DFT results

When Sc6AsS3 (P21/m) is calculated with r²SCAN, the nearest neighbours (Sc–S) is 2.49 Å and the nearest neighbours (Sc–As) is 2.72 Å.
When NaP7 (I41/acd) is calculated with r²SCAN, the nearest neighbours (P–P) is 2.20 Å and the nearest neighbours (Na–P) is 2.98 Å.
When CaLa12Y3 (P4/mmm) is calculated with r²SCAN, the nearest neighbours (La–Y) is 3.73 Å, the nearest neighbours (La–La) is 3.75 Å and the nearest neighbours (Ca–La) is 3.77 Å.
We ran r²SCAN on Ti5CoAs2 (I4/mcm) and found that its nearest neighbours (Co–Co) is 2.52 Å, its nearest neighbours (Ti–Ti) is 2.52 Å, its nearest neighbours (Ti–Co) is 2.54 Å and its nearest neighbours (Ti–As) is 2.57 Å.